Simulation summary

Crystal  System  Theory  Remark  (+1/-1) transition level below the conduction band minimum (most stable site for each charge state, hydride only for charge -1) [eV]
interstitial H in amorphous InGaZnO4 (cooled at 3 K/ps)  mean over samples  HSE  a learned potential made the glass; not checked against measurements; the RPA puts such levels lower in energy  -0.88